Ta(CH3O)5 adsorbed on Al-terminated Al3Ta(110) precovered with 17.2 Al per nm², 1.86 nm² cell by optB88-vdW//rev-vdW-DF2 (remark: the same calculation in rev-vdW-DF2 missed its lab check on clean surfaces; an adsorbed state may be short-lived) → change in adsorbate binding energy from the clean surface (positive = weakened, negative = strengthened) 1.21 eV
HfBr4 adsorbed on bare α-MoO3(010), coverage 0.77 per nm², intact by RPBE-D3//r²SCAN+rVV10 (remark: not checked against measurements) → adsorption energy, defined as E(adsorbate/surface) − E(surface) − E(free adsorbate) -0.40 eV
alpha-aluminum oxide, substitutional molybdenum on the aluminum site by HSE06 hybrid DFT (remark: a charge may not be stable) → lowest stable charge state -3 e
amorphous HfSiO4, reaction Si-O + H2O → Si-OH + H-O of one molecule with one Si-O bond, at one 1.62 Å bond picked as typical, with the attacked Si bonded to 4 O, and the leaving O to 2 Si at an angle of 140° to the bond by transition-state theory on r²SCAN+rVV10 (remark: not checked against measurements; a learned potential made the glass; other bonds change too; may be several orders of magnitude too high; the search is unsure in glasses with a metal; the highest of 2 saddles; rough, as the saddle's unstable mode wasn't resolved; no tunnelling or back reaction) → lg r at 25 °C (reaction frequency r per bond in s⁻¹, gas uptake equilibrated at 1 bar) -34.3